| Crystal | Space group | System | Functional | Calculated widest DOS gap near the Fermi level EF [eV] | Calculated ε(lowest unoccupied) − ε(highest occupied) [eV] | measured |
|---|---|---|---|---|---|---|
| HfMgO3 | R3c | neutral interstitial oxygen, supercell of 40 atoms | revTPSS | 4.523 | 4.523 | - |
| CdO2Zn | P-4m2 | magnesium dopant on a zinc site, substitution level 1/8 | B3LYP | 1.950 | 1.950 | - |
| Se2Sn | I41/amd | - | SCAN | 0.565 | 0.565 | Se2Sn (phase not stated): band gap 1.0 eV (single crystal, indirect) |
| S4SnZr | Pc | neutral antisite sulfur on the tin sublattice, supercell of 24 atoms | HSE06@PBE | 1.375 | 1.375 | - |